DFT (r2SCAN) predicts that HfTi₇Zn₄N₄ (Aem2) (far configuration) has a shortest Hf···Hf pair distance d_min of 5.167 Å.
DFT (r2SCAN) gives HfZr₇S₄ (C2/m) (pair in the close arrangement) a shortest Hf···Hf pair distance d_min of 3.113 Å.